Computed values

Formula; System; Theory; Result
aqueous NbO(OH)2-NHNbO(OH)2; before any attack on the bond shown by the dash; B3LYP-D4/C-PCM; Nb–N_LG distance (LG: leaving group) 2.009 Å
the gas-phase ligand exchange Nb((CH3)3CN)(N(CH3)2)3 + AlCl3 → Nb((CH3)3CN)(N(CH3)2)2Cl + Al(N(CH3)2)Cl2; -; ωB97X-D3(BJ); "Nb–N interatomic distance for the bond that reacts in the first reactant 2.00 Å; Mayer bond index for the Nb-N bond that reacts in the first reactant 0.85; Hirshfeld charge of Nb in the first reactant 0.78 e; R_Al–Cl (reacting bond in reactant 2) 2.07 Å; Mayer bond order (MBO) of the reactive Al–Cl bond in the second reactant 1.27; Hirshfeld charge of the aluminum atom in the second reactant 0.54 e"